zinc-blende BN, interstitial vanadium diffusion, q=+2, unpaired electrons: 3
functional: r2SCAN
remark: If the spin changes on the way, to 1 unpaired electrons, the barrier in r2SCAN could be as low as 1.42 eV; If the spin changes on the way, to 1 unpaired electrons, the barrier in HSE06 could be as low as 1.44 eV; this method missed its lab check
energy barrier for migration in three dimensions: 2.17 eV

Sr-Ca compound Sr4Ca5 in I4/mmm, (101) face, outermost layer a half-occupied layer of Sr2Ca, subsurface SrCa2
functional: r2SCAN
work function φ: 2.71 eV

tin germanide (SnGe3) in P-4m2, dilute As impurity
functional: r2SCAN
remark: it replaces Ge; with a chemical potential of 0.0 eV for the replaced atom
enthalpy of solution from the pure element: 0.28 eV

SrSnTeO6 in P312, point defect F_O, at the chemical potential limit most favorable to the defect
functional: r2SCAN with HSE06 band edges
formation energy (charge +1, Fermi level at VBM): -1.70 eV
formation energy (charge 0, Fermi level at VBM): 1.79 eV
formation energy (charge -1, Fermi level at VBM): 5.37 eV

strontium calcium oxide (Sr3CaO4) in Cmmm, (010) face, outermost layer SrCaO2, subsurface Sr2O2, from the bulk band edges
functional: r2SCAN
CBM depth below vacuum: 0.46 eV

sodium chloride (NaCl), neutral point defect V_Cl, q=0, unpaired electrons: 1
functional: HSE06
remark: this method missed its lab check
formation energy relative to ½ Cl2(g): 4.67 eV

Hf3N4 in C2/m, P on N's site, site 4i at 0.38 0 0.11
functional: r2SCAN with HSE06 band edges
remark: further charges may be stable
zero-phonon line energy E_ZPL for capture of an electron by the defect with charge +1: 1.16 eV
Franck–Condon shift for electron capture at charge +1: 0.47 eV
average phonon energy for electron capture in charge state +1: 47 meV
Huang–Rhys factor (lower bound) for electron capture in the +1 charge state: 10.0
classical barrier for electron capture by multiphonon emission at a center of charge +1: 0.25 eV
vertical emission energy for radiative electron capture by the +1 state: 0.69 eV

Y-Pd-Au compound YPdAu2 in Pmmn, (100) face, outermost layer YPdAu2, subsurface YPdAu2
functional: r2SCAN
surface energy: 1.11 J m⁻²

strontium aluminum phosphide (Sr3Al2P4) in C2/c, (101) face, outermost layer Al, subsurface P
functional: r2SCAN
average surface stress (f_xx + f_yy)/2 (positive in tension): 0.3 N/m

PtSiSb in Pbca, point defect N_Sb
functional: r2SCAN with HSE06 band edges
remark: further charges may be stable
unpaired electron count at charge -1: 1

Bi2NiMnO6 in P21/c, (10-1) surface, ending in half a plane of O over half a plane of O, O, Bi2NiMn, O, 2 O, 2 O and O, from the bulk band edges
functional: HSE06
CBM depth below vacuum: 3.79 eV

copper scandium oxide (Cu5Sc5O13) in P1, (211) face, outermost layer O, subsurface O and 2 O
functional: r2SCAN
work function φ: 5.53 eV